Computed values

At the DFT-PBEsol level, the (10-10) surface of Ti2Mn3Si (space group P63/mmc) (8.2 Å slab) shows a net magnetic moment of 0.32 μB per atom.

According to DFT-r2SCAN, a neutral copper monovacancy in Ni2Cu3Al3 (space group P-62m) (supercell of 24 atoms) has a mean outward shift of the defect site's first shell of neighbours of -0.007 Å and a largest shift of a host atom of 0.079 Å.